Calculated properties

Within DFT (r2SCAN), orthorhombic BiMg2IrO8 in Cmmm is found to have an rms displacement u_rms of Ir along [100] at T = 298 K of 0.061 Å, an Ir rms displacement from equilibrium along b, ⟨u_b²⟩^(1/2), at 298 K of 0.057 Å, a root mean square atomic displacement (Ir, ∥ c, 298 K) of 0.049 Å, an rms displacement u_rms of O along [100] at T = 298 K of 0.085 Å, an O rms displacement from equilibrium along b, ⟨u_b²⟩^(1/2), at 298 K of 0.091 Å and a root mean square atomic displacement (O, ∥ c, 298 K) of 0.073 Å.
Within r2SCAN+rVV10, rhombohedral Cs2LiScCl6 in R-3m is found to have a root mean square atomic displacement (Cs, ∥ c, 298 K) of 0.154 Å, a root mean square atomic displacement (Cs, ⊥ c, 298 K) of 0.142 Å, a root mean square atomic displacement (Li, ∥ c, 298 K) of 0.151 Å, a root mean square atomic displacement (Li, ⊥ c, 298 K) of 0.179 Å, a root mean square atomic displacement (Sc, ∥ c, 298 K) of 0.106 Å and a root mean square atomic displacement (Sc, ⊥ c, 298 K) of 0.114 Å.
Within DFT (r2SCAN), Li3TaO4 in P2/c is found to have an rms displacement u_rms of Li along [100] at T = 298 K of 0.124 Å, a Li rms displacement from equilibrium along b, ⟨u_b²⟩^(1/2), at 298 K of 0.125 Å, a root mean square atomic displacement (Li, ∥ c, 298 K) of 0.123 Å, an rms displacement u_rms of Ta along [100] at T = 298 K of 0.071 Å, a Ta rms displacement from equilibrium along b, ⟨u_b²⟩^(1/2), at 298 K of 0.063 Å and a root mean square atomic displacement (Ta, ∥ c, 298 K) of 0.058 Å.
Within DFT (r2SCAN), monoclinic Rb2LiLa(BO3)2 in P21/c is found to have an rms displacement u_rms of O along [100] at T = 298 K of 0.100 Å, an O rms displacement from equilibrium along b, ⟨u_b²⟩^(1/2), at 298 K of 0.122 Å and a root mean square atomic displacement (O, ∥ c, 298 K) of 0.127 Å.
Within DFT (r2SCAN), Li3PS4 in Pmn21 is found to have an rms displacement u_rms of S along [100] at T = 298 K of 0.127 Å, a S rms displacement from equilibrium along b, ⟨u_b²⟩^(1/2), at 298 K of 0.130 Å and a root mean square atomic displacement (S, ∥ c, 298 K) of 0.130 Å.
Within DFT (r2SCAN), RbIn(SeO3)2 in Pnma is found to have an rms displacement u_rms of Se along [100] at T = 298 K of 0.094 Å, a Se rms displacement from equilibrium along b, ⟨u_b²⟩^(1/2), at 298 K of 0.093 Å, a root mean square atomic displacement (Se, ∥ c, 298 K) of 0.105 Å, an rms displacement u_rms of O along [100] at T = 298 K of 0.119 Å, an O rms displacement from equilibrium along b, ⟨u_b²⟩^(1/2), at 298 K of 0.126 Å and a root mean square atomic displacement (O, ∥ c, 298 K) of 0.137 Å.
Within DFT (r2SCAN), triclinic KHSeO3 in P-1 is found to have an rms displacement u_rms of Se along [100] at T = 298 K of 0.131 Å, a Se rms displacement from equilibrium along b, ⟨u_b²⟩^(1/2), at 298 K of 0.115 Å, a root mean square atomic displacement (Se, ∥ c, 298 K) of 0.117 Å, an rms displacement u_rms of O along [100] at T = 298 K of 0.155 Å, an O rms displacement from equilibrium along b, ⟨u_b²⟩^(1/2), at 298 K of 0.137 Å and a root mean square atomic displacement (O, ∥ c, 298 K) of 0.151 Å.
monoclinic Ba2SiSe2S2 in P21/m was studied in r2SCAN+rVV10, where its rms displacement u_rms of Se along [100] at T = 298 K equals 0.135 Å, its Se rms displacement from equilibrium along b, ⟨u_b²⟩^(1/2), at 298 K equals 0.100 Å, its root mean square atomic displacement (Se, ∥ c, 298 K) equals 0.124 Å, its rms displacement u_rms of S along [100] at T = 298 K equals 0.116 Å, its S rms displacement from equilibrium along b, ⟨u_b²⟩^(1/2), at 298 K equals 0.191 Å and its root mean square atomic displacement (S, ∥ c, 298 K) equals 0.099 Å.
Within r2SCAN+rVV10, monoclinic Ba2Zr3S8 in C2/m is found to have an rms displacement u_rms of Ba along [100] at T = 298 K of 0.110 Å, a Ba rms displacement from equilibrium along b, ⟨u_b²⟩^(1/2), at 298 K of 0.126 Å, a root mean square atomic displacement (Ba, ∥ c, 298 K) of 0.123 Å, an rms displacement u_rms of Zr along [100] at T = 298 K of 0.115 Å, a Zr rms displacement from equilibrium along b, ⟨u_b²⟩^(1/2), at 298 K of 0.108 Å and a root mean square atomic displacement (Zr, ∥ c, 298 K) of 0.106 Å.
Within DFT (r2SCAN), CaCu5-type SrCu5 is found to have a root mean square atomic displacement (Sr, ∥ c, 298 K) of 0.108 Å, a root mean square atomic displacement (Sr, ⊥ c, 298 K) of 0.092 Å, a root mean square atomic displacement (Cu, ∥ c, 298 K) of 0.084 Å and a root mean square atomic displacement (Cu, ⊥ c, 298 K) of 0.100 Å.
Within r2SCAN+rVV10, monoclinic Cs2NiP2S6 in P21/c is found to have an rms displacement u_rms of P along [100] at T = 298 K of 0.101 Å, a P rms displacement from equilibrium along b, ⟨u_b²⟩^(1/2), at 298 K of 0.115 Å, a root mean square atomic displacement (P, ∥ c, 298 K) of 0.113 Å, an rms displacement u_rms of S along [100] at T = 298 K of 0.119 Å, a S rms displacement from equilibrium along b, ⟨u_b²⟩^(1/2), at 298 K of 0.135 Å and a root mean square atomic displacement (S, ∥ c, 298 K) of 0.133 Å.
monoclinic BeAs2 in C2/c was studied in DFT (r2SCAN), where its rms displacement u_rms of Be along [100] at T = 298 K equals 0.090 Å, its Be rms displacement from equilibrium along b, ⟨u_b²⟩^(1/2), at 298 K equals 0.090 Å, its root mean square atomic displacement (Be, ∥ c, 298 K) equals 0.090 Å, its rms displacement u_rms of As along [100] at T = 298 K equals 0.077 Å, its As rms displacement from equilibrium along b, ⟨u_b²⟩^(1/2), at 298 K equals 0.077 Å and its root mean square atomic displacement (As, ∥ c, 298 K) equals 0.077 Å.
Within DFT (r2SCAN), MgTi4(PO4)6 in R-3 is found to have a root mean square atomic displacement (Mg, ∥ c, 298 K) of 0.072 Å, a root mean square atomic displacement (Mg, ⊥ c, 298 K) of 0.098 Å, a root mean square atomic displacement (Ti, ∥ c, 298 K) of 0.065 Å, a root mean square atomic displacement (Ti, ⊥ c, 298 K) of 0.067 Å, a root mean square atomic displacement (P, ∥ c, 298 K) of 0.073 Å and a root mean square atomic displacement (P, ⊥ c, 298 K) of 0.063 Å.
Within DFT (r2SCAN), trigonal Ba6PtTi5O18 in P3m1 is found to have a root mean square atomic displacement (O, ∥ c, 298 K) of 0.082 Å and a root mean square atomic displacement (O, ⊥ c, 298 K) of 0.083 Å.
Within DFT (r2SCAN), orthorhombic CaNb2O4 in Pbcm is found to have an rms displacement u_rms of O along [100] at T = 298 K of 0.065 Å, an O rms displacement from equilibrium along b, ⟨u_b²⟩^(1/2), at 298 K of 0.064 Å and a root mean square atomic displacement (O, ∥ c, 298 K) of 0.067 Å.
orthorhombic VCoAs in Pnma was studied in DFT (r2SCAN), where its rms displacement u_rms of V along [100] at T = 298 K equals 0.067 Å, its V rms displacement from equilibrium along b, ⟨u_b²⟩^(1/2), at 298 K equals 0.066 Å, its root mean square atomic displacement (V, ∥ c, 298 K) equals 0.064 Å, its rms displacement u_rms of Co along [100] at T = 298 K equals 0.062 Å, its Co rms displacement from equilibrium along b, ⟨u_b²⟩^(1/2), at 298 K equals 0.062 Å and its root mean square atomic displacement (Co, ∥ c, 298 K) equals 0.060 Å.
Within DFT (r2SCAN), monoclinic Na3GaB4O9 in P21/m is found to have an rms displacement u_rms of Na along [100] at T = 298 K of 0.107 Å, a Na rms displacement from equilibrium along b, ⟨u_b²⟩^(1/2), at 298 K of 0.120 Å, a root mean square atomic displacement (Na, ∥ c, 298 K) of 0.122 Å, an rms displacement u_rms of Ga along [100] at T = 298 K of 0.078 Å, a Ga rms displacement from equilibrium along b, ⟨u_b²⟩^(1/2), at 298 K of 0.074 Å and a root mean square atomic displacement (Ga, ∥ c, 298 K) of 0.072 Å.
trigonal BiFeSbO6 in P312 was studied in r2SCAN+U, where its root mean square atomic displacement (O, ∥ c, 298 K) equals 0.087 Å and its root mean square atomic displacement (O, ⊥ c, 298 K) equals 0.080 Å.
Within DFT (r2SCAN), monoclinic MgSbF5 in P21/c is found to have an rms displacement u_rms of F along [100] at T = 298 K of 0.130 Å, a F rms displacement from equilibrium along b, ⟨u_b²⟩^(1/2), at 298 K of 0.131 Å and a root mean square atomic displacement (F, ∥ c, 298 K) of 0.123 Å.
Bi4GeTe6S in P-3m1 was studied in r2SCAN+rVV10, where its root mean square atomic displacement (Bi, ∥ c, 298 K) equals 0.131 Å, its root mean square atomic displacement (Bi, ⊥ c, 298 K) equals 0.111 Å, its root mean square atomic displacement (Ge, ∥ c, 298 K) equals 0.145 Å, its root mean square atomic displacement (Ge, ⊥ c, 298 K) equals 0.134 Å, its root mean square atomic displacement (Te, ∥ c, 298 K) equals 0.113 Å and its root mean square atomic displacement (Te, ⊥ c, 298 K) equals 0.102 Å.
tetragonal Na5ErMo4O16 in I41/a was studied in DFT (r2SCAN), where its root mean square atomic displacement (Na, ∥ c, 298 K) equals 0.115 Å, its root mean square atomic displacement (Na, ⊥ c, 298 K) equals 0.127 Å, its root mean square atomic displacement (Er, ∥ c, 298 K) equals 0.081 Å, its root mean square atomic displacement (Er, ⊥ c, 298 K) equals 0.078 Å, its root mean square atomic displacement (Mo, ∥ c, 298 K) equals 0.090 Å and its root mean square atomic displacement (Mo, ⊥ c, 298 K) equals 0.084 Å.
Within r2SCAN+rVV10, rhombohedral Bi3InS6 in R3m is found to have a root mean square atomic displacement (Bi, ∥ c, 298 K) of 0.123 Å, a root mean square atomic displacement (Bi, ⊥ c, 298 K) of 0.098 Å, a root mean square atomic displacement (In, ∥ c, 298 K) of 0.138 Å, a root mean square atomic displacement (In, ⊥ c, 298 K) of 0.115 Å, a root mean square atomic displacement (S, ∥ c, 298 K) of 0.115 Å and a root mean square atomic displacement (S, ⊥ c, 298 K) of 0.110 Å.
Within DFT (r2SCAN), BaMgMnS3 in Cmcm is found to have an rms displacement u_rms of Mn along [100] at T = 298 K of 0.091 Å, a Mn rms displacement from equilibrium along b, ⟨u_b²⟩^(1/2), at 298 K of 0.101 Å, a root mean square atomic displacement (Mn, ∥ c, 298 K) of 0.107 Å, an rms displacement u_rms of S along [100] at T = 298 K of 0.101 Å, a S rms displacement from equilibrium along b, ⟨u_b²⟩^(1/2), at 298 K of 0.104 Å and a root mean square atomic displacement (S, ∥ c, 298 K) of 0.100 Å.
Within DFT (r2SCAN), monoclinic Ca2BiInO6 in P21/c is found to have an rms displacement u_rms of Ca along [100] at T = 298 K of 0.086 Å, a Ca rms displacement from equilibrium along b, ⟨u_b²⟩^(1/2), at 298 K of 0.079 Å, a root mean square atomic displacement (Ca, ∥ c, 298 K) of 0.096 Å, an rms displacement u_rms of Bi along [100] at T = 298 K of 0.060 Å, a Bi rms displacement from equilibrium along b, ⟨u_b²⟩^(1/2), at 298 K of 0.056 Å and a root mean square atomic displacement (Bi, ∥ c, 298 K) of 0.059 Å.
triclinic CsRe(H3PO4)(HPO4)2 in P-1 was studied in DFT (r2SCAN), where its rms displacement u_rms of O along [100] at T = 298 K equals 0.148 Å, its O rms displacement from equilibrium along b, ⟨u_b²⟩^(1/2), at 298 K equals 0.160 Å and its root mean square atomic displacement (O, ∥ c, 298 K) equals 0.136 Å.
Within r2SCAN+rVV10, monoclinic C4H6CdO2S4 in C2/c is found to have an rms displacement u_rms of S along [100] at T = 298 K of 0.147 Å, a S rms displacement from equilibrium along b, ⟨u_b²⟩^(1/2), at 298 K of 0.153 Å and a root mean square atomic displacement (S, ∥ c, 298 K) of 0.132 Å.
orthorhombic La2SnO5 in Pnma was studied in DFT (r2SCAN), where its rms displacement u_rms of La along [100] at T = 298 K equals 0.118 Å, its La rms displacement from equilibrium along b, ⟨u_b²⟩^(1/2), at 298 K equals 0.071 Å, its root mean square atomic displacement (La, ∥ c, 298 K) equals 0.096 Å, its rms displacement u_rms of Sn along [100] at T = 298 K equals 0.072 Å, its Sn rms displacement from equilibrium along b, ⟨u_b²⟩^(1/2), at 298 K equals 0.058 Å and its root mean square atomic displacement (Sn, ∥ c, 298 K) equals 0.068 Å.
Within DFT (r2SCAN), Cr4AlB6 MAB phase is found to have an rms displacement u_rms of Cr along [100] at T = 298 K of 0.050 Å, a Cr rms displacement from equilibrium along b, ⟨u_b²⟩^(1/2), at 298 K of 0.051 Å, a root mean square atomic displacement (Cr, ∥ c, 298 K) of 0.049 Å, an rms displacement u_rms of Al along [100] at T = 298 K of 0.067 Å, an Al rms displacement from equilibrium along b, ⟨u_b²⟩^(1/2), at 298 K of 0.052 Å and a root mean square atomic displacement (Al, ∥ c, 298 K) of 0.069 Å.
C6H10CdCl4N2 in P21/c was studied in r2SCAN+rVV10, where its rms displacement u_rms of Cd along [100] at T = 298 K equals 0.138 Å, its Cd rms displacement from equilibrium along b, ⟨u_b²⟩^(1/2), at 298 K equals 0.137 Å, its root mean square atomic displacement (Cd, ∥ c, 298 K) equals 0.135 Å, its rms displacement u_rms of C along [100] at T = 298 K equals 0.143 Å, its C rms displacement from equilibrium along b, ⟨u_b²⟩^(1/2), at 298 K equals 0.171 Å and its root mean square atomic displacement (C, ∥ c, 298 K) equals 0.167 Å.
Within DFT (r2SCAN), SrY2O4 in Pnma is found to have an rms displacement u_rms of Sr along [100] at T = 298 K of 0.082 Å, a Sr rms displacement from equilibrium along b, ⟨u_b²⟩^(1/2), at 298 K of 0.079 Å, a root mean square atomic displacement (Sr, ∥ c, 298 K) of 0.081 Å, an rms displacement u_rms of Y along [100] at T = 298 K of 0.069 Å, an Y rms displacement from equilibrium along b, ⟨u_b²⟩^(1/2), at 298 K of 0.060 Å and a root mean square atomic displacement (Y, ∥ c, 298 K) of 0.065 Å.
Within r2SCAN+U, tetragonal FeCrTeO6 in P42nm is found to have a root mean square atomic displacement (Fe, ∥ c, 298 K) of 0.054 Å, a root mean square atomic displacement (Fe, ⊥ c, 298 K) of 0.064 Å, a root mean square atomic displacement (Cr, ∥ c, 298 K) of 0.049 Å, a root mean square atomic displacement (Cr, ⊥ c, 298 K) of 0.055 Å, a root mean square atomic displacement (Te, ∥ c, 298 K) of 0.044 Å and a root mean square atomic displacement (Te, ⊥ c, 298 K) of 0.049 Å.
Within DFT (r2SCAN), monoclinic AlTaO4 in C2/m is found to have an rms displacement u_rms of Al along [100] at T = 298 K of 0.059 Å, an Al rms displacement from equilibrium along b, ⟨u_b²⟩^(1/2), at 298 K of 0.065 Å, a root mean square atomic displacement (Al, ∥ c, 298 K) of 0.056 Å, an rms displacement u_rms of Ta along [100] at T = 298 K of 0.051 Å, a Ta rms displacement from equilibrium along b, ⟨u_b²⟩^(1/2), at 298 K of 0.051 Å and a root mean square atomic displacement (Ta, ∥ c, 298 K) of 0.049 Å.